DFT results

1. AgGaS2(101) [I-42d]/InP(100) [F-43m] interface: r2SCAN+rVV10 work of separation 0.883 J/m², shortest distance across 2.14 Å, interface dipole 1.28 eV
2. Pnnm PtO2(100) on Fd-3m Ge(110): r2SCAN+rVV10 work of separation 3.13 J/m², shortest distance across 1.81 Å, interface dipole 2.01 eV
3. NbO(100) [Pm-3m]/LaCu2(10-11) [P6/mmm] interface: r2SCAN+rVV10 work of separation 2.71 J/m², shortest distance across 2.16 Å, contact potential 0.216 eV
4. LaInO3(001) [Pnma]/GeO2(110) [P42/mnm] interface: r2SCAN+rVV10 work of separation 2.46 J/m², shortest distance across 1.81 Å, interface dipole -2.11 eV
5. CaSnO3(01-12) [R-3]/YCuS2(100) [Pnma] interface: r2SCAN+rVV10 work of separation 0.835 J/m², shortest distance across 2.08 Å, interface dipole -2.23 eV
6. Pd3Sn(100) [Pm-3m]/TiC(100) [Fm-3m] interface: r2SCAN+rVV10 work of separation 2.81 J/m², shortest distance across 2.18 Å, contact potential 0.367 eV
7. I4/mcm Ir3Si(110) on Fm-3m Al(110): r2SCAN+rVV10 work of separation 5.71 J/m², shortest distance across 2.35 Å, contact potential 1.04 eV
8. PtP2(100) [Pa-3]/HfO2(001) [P42/nmc] interface: r2SCAN+rVV10 work of separation 1.12 J/m², shortest distance across 1.65 Å, interface dipole 0.855 eV
9. Pnma PrScO3(101) on P-4m2 Si3Ge(110) [diamond structure (100)], fit 2: r2SCAN+rVV10 work of separation 1.69 J/m², shortest distance across 1.63 Å, interface dipole -2.09 eV
10. F-43m GaP(110) on P2/c GdTaO4(001): r2SCAN+rVV10 work of separation 0.768 J/m², shortest distance across 1.92 Å, interface dipole 0.757 eV
11. Ti3Ge(110) [I-4]/Cu(110) [Fm-3m] interface: r2SCAN+rVV10 work of separation 3.15 J/m², shortest distance across 2.44 Å, contact potential -0.850 eV
12. Ga2AsP(001) [P-4m2] [zincblende (100)]/Ag2ZnSnS4(001) [I-42m] interface: r2SCAN+rVV10 work of separation 1.39 J/m², shortest distance across 2.39 Å, interface dipole 0.657 eV
13. TaVO5(100) [Pnma]/TiO2(101) [P42/mnm] interface: r2SCAN+rVV10 work of separation 0.579 J/m², shortest distance across 1.81 Å, interface dipole 0.608 eV
14. TiN(100) [Fm-3m]/CoPt(001) [P4/mmm] interface: r2SCAN+rVV10 work of separation 2.90 J/m², shortest distance across 1.91 Å, contact potential -1.70 eV
15. NaH(100) [Fm-3m]/Sr3SiO5(101) [P4/ncc] interface: r2SCAN+rVV10 work of separation 0.692 J/m², shortest distance across 2.25 Å, interface dipole -0.609 eV
16. Ge(100) [Fd-3m]/In2S3(001) [I41/amd] interface: r2SCAN+rVV10 work of separation 0.711 J/m², shortest distance across 2.31 Å, interface dipole -0.249 eV